{"formula": "reaction MoCl4(g) + Si2H6(g) → Mo(s) + 2 SiCl2(g) + 3 H2(g)", "xc": "RPBE//rev-vdW-DF2", "remark": "this method missed its lab check, putting depositions too far uphill", "ΔEel for the reaction [eV]": 0.41, "ΔG_rxn (200 °C, each gas at 1 bar) [eV]": -1.48, "ΔG_rxn (300 °C, each gas at 1 bar) [eV]": -1.83, "ΔG_rxn (400 °C, each gas at 1 bar) [eV]": -2.18}